Calculated properties

a mean-field microkinetic model on RPBE//rev-vdW-DF2 (worse than guessing on published processes) predicts that the Ir(hfac)(CO)2/H2 thermal ALD process for Ir on Ir(100) (doses: 10 Pa for 2 s then 100 Pa for 10 s, with 5 s purges, hfac: hexafluoroacetylacetonate) (remark: this model missed its lab check; the model has no sink for the precursor's carbon, so any that stays limits growth; no growth of Ir, with solid C favoured; that may be false, as this functional puts deposition too far uphill) has a net Ir atom uptake per ALD cycle at 300 °C of 0.15 atoms/nm².